Calculated properties

| formula | space group | case | theory | remark | result |
|---|---|---|---|---|---|
| C3Si2 | R3m, no. 160 | (0001) biaxial strain, ε = +1.5% | MEAM (force field) | - | strain energy E_s 5.976 meV/atom; average in-plane stress (σ_xx + σ_yy)/2 (tensile > 0) 6.950 GPa |
| InAs | - | (001) biaxial strain, ε = -2% | PET-OMat-S (machine-learned potential) | - | strain energy E_s 5.493 meV/atom; average in-plane stress (σ_xx + σ_yy)/2 (tensile > 0) -1.479 GPa |
| TiMnGa2 | Cmmm, no. 65 | (001) biaxial strain, ε = +2.25% | PBEsol | doubtful | strain energy E_s 7.697 meV/atom |
| C15 YIr2 | - | (001) biaxial strain, ε = +1% | PET-MAD-S 1.6 (machine-learned potential) | - | strain energy E_s 2.397 meV/atom; average in-plane stress (σ_xx + σ_yy)/2 (tensile > 0) 2.126 GPa |